GaZn2Ca3 in P4/mmm, +1% biaxial strain in the (100) plane, other dimensions held by PET-OMAD-S (machine-learned potential) => lowest optical phonon frequency at Γ (imaginary shown as negative) 81.34 cm⁻¹
LaNiIn3 in I-4m2 by DFT (PBEsol) => lowest optical phonon frequency at Γ (imaginary shown as negative) -30.64 cm⁻¹